(2H)_O in low-density a-InGaZnO4 (density 4.75 g/cm³) | r²SCAN (remark: a learned potential made the glass; not checked against measurements; the RPA puts such levels lower in energy) | standard deviation over sites of the transition level (+2/0) 0.25 eV | standard deviation over sites of the transition level (+2/0, after any downhill hop at each charge) 0.20 eV